r2SCAN+U gives monoclinic Sn2CrSr3O9 in C2/m, #12 (remark: has imaginary modes) a most imaginary phonon frequency of -133 cm-1, a highest phonon frequency of 840 cm-1 and a highest longitudinal phonon frequency at gamma of 839 cm-1.

r²SCAN predicts that hexagonal GaScO3 in P63/mmc, #194 (remark: has imaginary modes) has a most imaginary phonon frequency of -108 cm-1, a highest phonon frequency of 720 cm-1 and a highest longitudinal phonon frequency at gamma of 720 cm-1.

r2SCAN+U gives SrNi3Pd4O12 in Im-3 (remark: has imaginary modes) a most imaginary phonon frequency of -146 cm-1.

r2SCAN+rVV10 gives Ba4AsPO in Cmcm (remark: has imaginary modes) a most imaginary phonon frequency of -81 cm-1 and a highest phonon frequency of 411 cm-1.

r2SCAN+rVV10 predicts that monoclinic BiBaBSe4 in C2/m, #12 (remark: has imaginary modes) has a most imaginary phonon frequency of -46 cm-1, a highest phonon frequency of 804 cm-1 and a highest longitudinal phonon frequency at gamma of 804 cm-1.

r2SCAN+rVV10 predicts that tetragonal SnTl4Te3 in I4/mcm, #140 (remark: has imaginary modes) has a most imaginary phonon frequency of -77 cm-1.

r2SCAN+U gives CrMoO4F in P4/nmm (remark: has imaginary modes) a most imaginary phonon frequency of -68 cm-1, a highest phonon frequency of 989 cm-1 and a highest longitudinal phonon frequency at gamma of 975 cm-1.

r²SCAN gives BiNbO4 in I41/a (remark: has imaginary modes) a most imaginary phonon frequency of -25 cm-1, a highest phonon frequency of 803 cm-1 and a highest longitudinal phonon frequency at gamma of 801 cm-1.

r²SCAN gives Sr3Ti2RuO9 in P-3m1 (remark: has imaginary modes) a most imaginary phonon frequency of -57 cm-1.

r²SCAN gives monoclinic Pr5As2O10Cl in C2/m, #12 (remark: has imaginary modes) a most imaginary phonon frequency of -22 cm-1, a highest phonon frequency of 762 cm-1 and a highest longitudinal phonon frequency at gamma of 762 cm-1.

r2SCAN+U predicts that tetragonal Fe2Na4K2O5 in P42/mnm, #136 (remark: has imaginary modes) has a most imaginary phonon frequency of -36 cm-1, a highest phonon frequency of 741 cm-1 and a highest longitudinal phonon frequency at gamma of 738 cm-1.

r2SCAN+U predicts that BaAg2MnV2O8 in P-3 (remark: has imaginary modes) has a most imaginary phonon frequency of -24 cm-1, a highest phonon frequency of 930 cm-1 and a highest longitudinal phonon frequency at gamma of 922 cm-1.

r2SCAN+rVV10 gives orthorhombic Sn3BaTe4 in Cmmm, #65 (remark: has imaginary modes) a most imaginary phonon frequency of -63 cm-1, a highest phonon frequency of 141 cm-1 and a highest longitudinal phonon frequency at gamma of 140 cm-1.

r2SCAN+U gives La2NiGaO6 in C2/m (remark: has imaginary modes) a most imaginary phonon frequency of -34 cm-1 and a highest phonon frequency of 702 cm-1.

r2SCAN+rVV10 predicts that cubic GeAs4S8 in F-43m, #216 (remark: has imaginary modes) has a most imaginary phonon frequency of -21 cm-1, a highest phonon frequency of 395 cm-1 and a highest longitudinal phonon frequency at gamma of 395 cm-1.

r²SCAN predicts that rhombohedral BaHfF6 (barium hexafluorohafnate) in R-3m, #166 (remark: has imaginary modes) has a most imaginary phonon frequency of -56 cm-1 and a highest phonon frequency of 609 cm-1.

r²SCAN gives cubic antiperovskite Ca3PN (remark: has imaginary modes) a most imaginary phonon frequency of -77 cm-1, a highest phonon frequency of 528 cm-1 and a highest longitudinal phonon frequency at gamma of 498 cm-1.

r²SCAN predicts that orthorhombic ScBaF5 in Immm, #71 (remark: has imaginary modes) has a most imaginary phonon frequency of -58 cm-1, a highest phonon frequency of 633 cm-1 and a highest longitudinal phonon frequency at gamma of 633 cm-1.

r²SCAN predicts that Ba4AgBi3O12 in Im-3m (remark: has imaginary modes) has a most imaginary phonon frequency of -104 cm-1.

r²SCAN gives Ag2AuAsS4 in I-4 (remark: has imaginary modes) a most imaginary phonon frequency of -40 cm-1.

r²SCAN predicts that tetragonal CaTiO3 (calcium titanate) in P4mm, #99 (remark: has imaginary modes) has a most imaginary phonon frequency of -154 cm-1, a highest phonon frequency of 881 cm-1 and a highest longitudinal phonon frequency at gamma of 854 cm-1.

r2SCAN+U gives CuFe2O2(PO4)2 in P21/c (remark: has imaginary modes) a most imaginary phonon frequency of -75 cm-1.

r2SCAN+rVV10 gives orthorhombic Ba3GeO in Imma, #74 (remark: has imaginary modes) a most imaginary phonon frequency of -23 cm-1.

r²SCAN predicts that rhombohedral SnZnLa2O6 in R-3, #148 (remark: has imaginary modes) has a most imaginary phonon frequency of -30 cm-1 and a highest phonon frequency of 668 cm-1.

r2SCAN+rVV10 gives monoclinic SnSrBa2Se4 in P2/m, #10 (remark: has imaginary modes) a most imaginary phonon frequency of -46 cm-1, a highest phonon frequency of 185 cm-1 and a highest longitudinal phonon frequency at gamma of 185 cm-1.

r²SCAN predicts that orthorhombic InO2H in Pnnm, #58 (remark: has imaginary modes) has a most imaginary phonon frequency of -807 cm-1, a highest phonon frequency of 1493 cm-1 and a highest longitudinal phonon frequency at gamma of 1493 cm-1.

r2SCAN+rVV10 predicts that Sb4O5Br2 in P21/c (remark: has imaginary modes) has a most imaginary phonon frequency of -17 cm-1, a highest phonon frequency of 864 cm-1 and a highest longitudinal phonon frequency at gamma of 864 cm-1.

r²SCAN predicts that YInO3 in P63/mmc (remark: has imaginary modes) has a most imaginary phonon frequency of -122 cm-1 and a highest phonon frequency of 633 cm-1.

r²SCAN predicts that monoclinic Eu2SiS4 (europium thiosilicate) in P21/m, #11 (remark: has imaginary modes) has a most imaginary phonon frequency of -41 cm-1, a highest phonon frequency of 564 cm-1 and a highest longitudinal phonon frequency at gamma of 564 cm-1.

r2SCAN+U predicts that monoclinic NbMn2Ba3O9 in C2/m, #12 (remark: has imaginary modes) has a most imaginary phonon frequency of -306 cm-1 and a highest phonon frequency of 762 cm-1.

r²SCAN gives monoclinic Pd2BiBa3O9 in C2/c, #15 (remark: has imaginary modes) a most imaginary phonon frequency of -125 cm-1.

r2SCAN+rVV10 gives CaLaCuSe3 in Cmcm (remark: has imaginary modes) a most imaginary phonon frequency of -20 cm-1, a highest phonon frequency of 233 cm-1 and a highest longitudinal phonon frequency at gamma of 233 cm-1.